DFT results

At the r2SCAN level, Ta (space group Im-3m, no. 229) ((112)[-1-11] shear at a constant hydrostatic pressure of 8 GPa, other stress components relaxed, stress and strain relative to the hydrostatic state) shows a ΔV/V0 at shear strain γ = 1.4% of 0.0 %, a ΔV/V0 at shear strain γ = 3.5% of 0.1 %, a ΔV/V0 at shear strain γ = 7% of 0.2 %, a ΔV/V0 at shear strain γ = 10.5% of 0.3 % and a ΔV/V0 at shear strain γ = 14% of 0.5 %. According to r2SCAN, an ordered alloy with Ga substituting for 1 of 8 In atoms in InP (space group F-43m, no. 216) (charge-neutral In7GaP8 cell with F-43m symmetry, sheared on the (111) plane in the [11-2] direction, remaining stresses relaxed to zero) has a ΔV/V0 at shear strain γ = 21% of -1.4 %, a ΔV/V0 at shear strain γ = 24.5% of -1.9 %, a ΔV/V0 at shear strain γ = 28% of -2.5 %, a ΔV/V0 at shear strain γ = 31.5% of -3.3 %, a ΔV/V0 at shear strain γ = 35% of -4.1 % and a ΔV/V0 at shear strain γ = 38.5% of -5.0 %.